{"formula": "W3MoSe6Te2", "case": "sheet", "xc": "DFT (PBEsol)", "remark": "doubtful", "conduction band minimum below the vacuum level [eV]": 3.47}
{"formula": "HgCd2Cl6", "case": "neutral Cd vacancy (V_Cd) in a sheet, 27-atom cell", "xc": "DFT (PBEsol)", "conduction band minimum below the vacuum level [eV]": 7.67}
{"formula": "KF", "case": "(110) film, about 11 Å thick, with Na for the outermost K", "xc": "DFT (PBEsol)", "conduction band minimum below the vacuum level [eV]": 1.54}
{"formula": "InGaSe2", "sg": "P-3m1", "case": "sheet, 2 layers", "xc": "r2SCAN+D4", "conduction band minimum below the vacuum level [eV]": 4.25}
{"formula": "baddeleyite-type TaNO(001) surface", "case": "7.7 Å film", "xc": "HSE06@PBE", "conduction band minimum below the vacuum level [eV]": 4.40}
{"formula": "Sn3GeS4Se4", "case": "sheet", "xc": "HSE06@PBE", "remark": "doubtful", "conduction band minimum below the vacuum level [eV]": 5.21}
{"formula": "orthorhombic SnS(010) surface", "sg": "Pnma", "case": "10.1 Å film", "xc": "hybrid DFT (HSE06)", "conduction band minimum below the vacuum level [eV]": 4.06, "observed": "SnS (Pnma): electron affinity 3.65 eV (single crystal, 300 K, XPS and IPES)"}
{"formula": "ZnHgSSe(11-20) surface", "sg": "P3m1", "case": "6.1 Å film", "xc": "r2SCAN+D4", "conduction band minimum below the vacuum level [eV]": 4.05}
{"formula": "Mg2SnSiN4", "sg": "I-4", "case": "(100) surface, 9.5 Å film", "xc": "DFT (PBE)", "conduction band minimum below the vacuum level [eV]": 5.30}
{"formula": "Sn4GeSeTe4(11-20) surface", "sg": "R3m", "case": "8.7 Å film", "xc": "DFT (PBEsol)", "conduction band minimum below the vacuum level [eV]": 4.07}
{"formula": "Li2HfF6", "sg": "P-31m", "case": "(10-10) surface, 12.9 Å film", "xc": "DFT (PBE)", "conduction band minimum below the vacuum level [eV]": 1.00}
{"formula": "SnSb2Te4", "sg": "R-3m", "case": "sheet, 1 layer", "xc": "r2SCAN+rVV10", "conduction band minimum below the vacuum level [eV]": 4.20}